Computed values

[optB88-vdW//rev-vdW-DF2] reaction Ru(Me-amd)2(CO)2(g) + 2 AlH3(N(CH3)3)(g) → Ru(s) + 2 AlH2(Me-amd)(g) + 2 N(CH3)3(g) + 2 CO(g) + H2(g), Me-amd: N,N'-dimethylacetamidinate (remark: this method missed its lab check, putting depositions too far uphill): ΔE_elec of reaction = 0.71 eV, ΔG at 200 °C with each gas at 1 bar = -2.37 eV, ΔG at 300 °C with each gas at 1 bar = -2.95 eV, ΔG at 400 °C with each gas at 1 bar = -3.52 eV